Calculated properties

| Compound | Space group | Theory | Result |
|---|---|---|---|
| CuFe2Ni6 | C2/m, No. 12 | r2SCAN meta-GGA | elastic constant (C46) -1.5 GPa |
| AlHoPt | Pnma, No. 62 | r2SCAN meta-GGA | elastic constant (C11) 174 GPa; elastic constant (C12) 91.9 GPa; elastic constant (C13) 98.1 GPa; elastic constant (C22) 198 GPa; elastic constant (C23) 98.9 GPa; elastic constant (C33) 181 GPa |
| CrF6Fe | R-3, No. 148 | r2SCAN+U | elastic constant (C11) 79.4 GPa; elastic constant (C12) -18.8 GPa; elastic constant (C13) 33.7 GPa; elastic constant (C33) 121 GPa; elastic constant (C44) 66.9 GPa; elastic constant (C14) -31.1 GPa |
| CaPt4Si4Y | P4mm, No. 99 | r2SCAN meta-GGA | elastic constant (C11) 220 GPa; elastic constant (C12) 87.3 GPa; elastic constant (C13) 134 GPa; elastic constant (C33) 229 GPa; elastic constant (C44) 62.9 GPa; elastic constant (C66) 6.9 GPa |